GGA-PBEsol gives Zn(Ir)[0] (next to 4 Cu and 8 Ir) in ZnCuIr₂ (P4mm) (periodic cell with 32 atoms) a density of states within about 0.4 eV of the Fermi level of 0.657 states/eV per atom. r²SCAN gives Asᵢ[0] in MoTa₃AsP₃ (Amm2) (periodic cell with 24 atoms) (remark: doubtful: the average over energy may be far from the value at the Fermi level itself, and can even change the other way) a density of states within about 0.4 eV of the Fermi level of 0.377 states/eV per atom. HSE06 gives an isolated sheet of TiHf₂Se₂Te₄ a density of states within about 0.4 eV of the Fermi level of 0.141 states/eV per atom. r²SCAN predicts that Sn₈Pt₃Ni₅ (C2/m) has a density of states within about 0.4 eV of the Fermi level of 0.401 states/eV per atom and an energy of mixing from PtSn and NiSn in the P63/mmc structure of -4.802 meV/atom. r²SCAN predicts that Pb(Au) in Au₂Nb (P6/mmm) (1/18 substitution) has a density of states within about 0.4 eV of the Fermi level of 0.570 states/eV per atom. AM05 predicts that Sn(As) in Pt₅YAs (P4/mmm) (1/4 substitution) has a density of states within about 0.4 eV of the Fermi level of 0.232 states/eV per atom. GGA-PBEsol predicts that Va(Cu)[0] in Cu₂Pt₉Cr (P4/mmm) (periodic cell with 48 atoms) has a density of states within about 0.4 eV of the Fermi level of 1.029 states/eV per atom, a spin polarisation near the Fermi level of 16.67 %, a net spin moment of the cell of 10.32 μB and a largest spin moment on one atom of 2.442 μB. HSE06 predicts that Ag(Si)[0] in ordered LaAgSi₀.₅Sn₀.₅ (P3m1) (periodic cell with 24 atoms) (remark: doubtful: the cells may differ in a second way, such as a distortion that only some of them made, so their differences needn't come from the stated change) has a density of states within about 0.4 eV of the Fermi level of 0.339 states/eV per atom.